the cesium aluminum sulfide CsAlS₂ (space group No. 93) was studied in DFT-PBE, where its computed band gap equals 3.34 eV.